Simulation summary

Ga2B4N3As3 (Amm2, no. 38) was studied in DD-PBE0+SOC, where its calculated minimum direct energy gap equals 1.499 eV. Ti3W2Rh (I4/mmm) (I4/mmm order with 56% unlike pairs) was studied in GGA-PBEsol, where its E_f equals -0.29 eV atom⁻¹.